Nb<sub>2</sub>Ru (P-3m1)
functional: BLYP
density of states within about 0.2 eV of the Fermi level: 0.539 states/eV per atom

BaIrNiCu (R3m), (11-20) face, film 6.3 angstroms in thickness
functional: r2SCAN meta-GGA
density of states within about 0.2 eV of the Fermi level: 1.081 states/eV per atom

Nb<sub>3</sub>B<sub>2</sub> (P4/mbm)
functional: HSE06 hybrid DFT
density of states within about 0.2 eV of the Fermi level: 0.216 states/eV per atom

Hf<sub>2</sub>CBi (P6<sub>3</sub>/mmc), (11-20) face, film 3.4 angstroms in thickness
functional: HSE06 hybrid DFT
density of states within about 0.2 eV of the Fermi level: 0.285 states/eV per atom

FePd3 (R-3m), (11-20) surface, 5.4 Å film
functional: r²SCAN+rVV10
density of states within about 0.2 eV of the Fermi level: 0.886 states/eV per atom
spin polarisation near the Fermi level: -49.77 %
largest spin moment on one atom: 3.432 μB

Hf6Fe5Co (Immm), (001) surface, 13.2 Å film
functional: DFT (PBEsol)
density of states within about 0.2 eV of the Fermi level: 0.795 states/eV per atom
spin polarisation near the Fermi level: -13.56 %

Rh5Si3 (Pbam), (010) surface, 5.1 Å film
functional: DFT (PBEsol)
density of states within about 0.2 eV of the Fermi level: 0.684 states/eV per atom

Hf2RuSi2 (P4/mbm)
functional: HSE06 hybrid DFT
density of states within about 0.2 eV of the Fermi level: 0.255 states/eV per atom

Sc<sub>2</sub>Rh<sub>6</sub>B (Fm-3m)
functional: MS1
density of states within about 0.2 eV of the Fermi level: 0.534 states/eV per atom

Ni<sub>2</sub>CuAl (Pmmm), (110) face, film 4.1 angstroms in thickness
functional: optPBE-vdW
density of states within about 0.2 eV of the Fermi level: 0.678 states/eV per atom

TiNb<sub>4</sub>C<sub>4</sub> (I4/m)
functional: vdW-DF3-opt1
density of states within about 0.2 eV of the Fermi level: 0.491 states/eV per atom

Hf<sub>4</sub>GaAsN<sub>2</sub> (P-6m2), (11-20) face, film 8.2 angstroms in thickness
functional: DFT (PBEsol)
density of states within about 0.2 eV of the Fermi level: 0.485 states/eV per atom

AlB2-type CrB<sub>2</sub>, (11-20) face, film 5.9 angstroms in thickness
functional: DFT (PBEsol)
density of states within about 0.2 eV of the Fermi level: 0.412 states/eV per atom
spin polarisation near the Fermi level: -11.16 %
largest spin moment on one atom: 0.630 μB

In<sub>2</sub>AsSb (P4/nmm), (100) face, film 5.7 angstroms in thickness
functional: mBEEF
remark: doubtful
density of states within about 0.2 eV of the Fermi level: 0.414 states/eV per atom

Mn2Ga5 (P4/mbm), (100) surface, 4.3 Å film
functional: DFT (PBEsol)
density of states within about 0.2 eV of the Fermi level: 0.661 states/eV per atom
spin polarisation near the Fermi level: -31.39 %
largest spin moment on one atom: 2.045 μB

Nb<sub>2</sub>Ni<sub>2</sub>GeSi (Pmc2<sub>1</sub>), (010) face, film 14.2 angstroms in thickness
functional: r2SCAN meta-GGA
density of states within about 0.2 eV of the Fermi level: 0.742 states/eV per atom

Nb<sub>3</sub>TiC<sub>2</sub>Ge<sub>2</sub> (P3m1), (11-20) face, film 6.3 angstroms in thickness
functional: r2SCAN meta-GGA
density of states within about 0.2 eV of the Fermi level: 0.434 states/eV per atom

TiRu<sub>3</sub>RhAl<sub>3</sub> (P4mm), (110) face, film 10.6 angstroms in thickness
functional: SG4
density of states within about 0.2 eV of the Fermi level: 0.811 states/eV per atom

RuIr<sub>4</sub> (I4/m), (100) face, film 15.1 angstroms in thickness
functional: HSE06 hybrid DFT
density of states within about 0.2 eV of the Fermi level: 0.808 states/eV per atom

Ni8Te (I4/mmm)
functional: r2SCAN meta-GGA
density of states within about 0.2 eV of the Fermi level: 1.138 states/eV per atom
spin polarisation near the Fermi level: -60.40 %
largest spin moment on one atom: 0.588 μB

Sc<sub>3</sub>AuAl<sub>2</sub> (P4/mmm), (110) face, film 4.8 angstroms in thickness
functional: r²SCAN+SOC
density of states within about 0.2 eV of the Fermi level: 1.037 states/eV per atom

Y<sub>3</sub>NiCu<sub>2</sub>Al<sub>3</sub> (P-62m), (10-10) face, film 6.0 angstroms in thickness
functional: HSEsol
remark: doubtful
density of states within about 0.2 eV of the Fermi level: 0.738 states/eV per atom

HfWN (P3m1)
functional: r²SCAN+D3(BJ)
density of states within about 0.2 eV of the Fermi level: 0.299 states/eV per atom
mean Fermi velocity: 6.526 10⁵ m/s

Ti<sub>3</sub>Nb (Amm2), (010) face, film 7.9 angstroms in thickness
functional: DFT (PBEsol)
density of states within about 0.2 eV of the Fermi level: 1.420 states/eV per atom

UGe3 (Pm-3m), (111) surface, 9.6 Å film
functional: DFT (PBEsol)
density of states within about 0.2 eV of the Fermi level: 1.401 states/eV per atom

Fe<sub>3</sub>Co<sub>2</sub>Ni (P3m1), (11-20) face, film 7.3 angstroms in thickness
functional: HSE06 hybrid DFT
remark: not the ground state; doubtful: the cells may be in different spin or electronic states, so their differences needn't come from the stated change
density of states within about 0.2 eV of the Fermi level: 0.236 states/eV per atom
spin polarisation near the Fermi level: 0.72 %

Mg<sub>4</sub>Pd<sub>5</sub>Au (P4/mmm), (110) face, film 6.8 angstroms in thickness
functional: HSE06 hybrid DFT
density of states within about 0.2 eV of the Fermi level: 0.263 states/eV per atom

ZrTaSnSe<sub>6</sub> (Cm), ultrathin sheet, 1 monolayer
functional: r2SCAN meta-GGA
density of states within about 0.2 eV of the Fermi level: 0.245 states/eV per atom

Pt2AgZn2 (P4/mbm)
functional: r2SCAN meta-GGA
density of states within about 0.2 eV of the Fermi level: 0.241 states/eV per atom

Mg<sub>2</sub>Ge (P-62m), (10-10) face, film 18.5 angstroms in thickness
functional: rVV10
density of states within about 0.2 eV of the Fermi level: 0.239 states/eV per atom

Fe<sub>4</sub>Co (P-3m1), (10-10) face, film 4.2 angstroms in thickness
functional: HSE06 hybrid DFT
density of states within about 0.2 eV of the Fermi level: 0.361 states/eV per atom
spin polarisation near the Fermi level: -32.87 %
largest spin moment on one atom: 3.236 μB

TiRh<sub>3</sub> (Pm-3m), (111) face, film 13.2 angstroms in thickness
functional: HSEsol
density of states within about 0.2 eV of the Fermi level: 0.641 states/eV per atom